Calculated properties

β-brass (CuZn), Mn at infinite dilution / r2SCAN (remark: it replaces Zn; with a chemical potential of -0.18 eV for the replaced atom) / ΔH_sol (elemental solute reference) 0.07 eV
In6S7 in P2_1/m, phosphorus at the sulfur position, 2e Wyckoff site, (x, y, z) = (0.24, 0.25, 0.23) / r²SCAN with HSE06 band edges (remark: further charges may be stable) / emission linewidth at room temperature for electron capture by the 0 charge state 0.29 eV
NiMn(SeO4)2 (0001) in P-3m1, O termination above half a plane of Mn and Se, from the bulk band edges / r²SCAN+U / conduction band minimum below the vacuum level 3.95 eV
orthorhombic Ca2Si, lanthanum at the calcium position, direct coordinates 0.02 0.25 0.18, Wyckoff symbol 4c / r²SCAN with HSE06 band edges (remark: further charges may be stable) / (+1/0) donor level above the valence band 0.70 eV / (+1/0) donor level below the conduction band 0.01 eV
Sb2Te2S in R-3m, tellurium monovacancy, at the chemical potential limit most favorable to the defect / r²SCAN+rVV10 with HSE06 band edges (remark: further charges may be stable) / formation energy with the Fermi level at midgap 1.24 eV
L21 Ru2MnSn (100), half a plane of Ru termination above MnSn / r2SCAN / surface energy σ 2.45 J m-2
AlB2-type MgB2 in P6/mmm, dilute Cu solute / r2SCAN (remark: it replaces Mg) / ΔH_sol at saturation 1.43 eV / solute-induced volume change -3.4 Å³ per solute atom
K2MgH4 in I4/mmm, Li on Mg's site, in equilibrium with the phases into which the crystal would decompose / r²SCAN with HSE06 band edges (remark: further charges may be stable) / ΔEf(q = +1) with the Fermi energy at the VBM -0.14 eV / ΔEf(q = -1) with the Fermi energy at the VBM 3.63 eV